DFT results

TASK gives Sb substituting for B in Mg3BN3 (space group P4/mmm) (1 in 8) (remark: doubtful: the moment doesn't fit the electron count, so bands are partly filled on this k-mesh) a cell spin magnetic moment of 0.667 μ_B and a maximum local spin moment of 0.185 μ_B.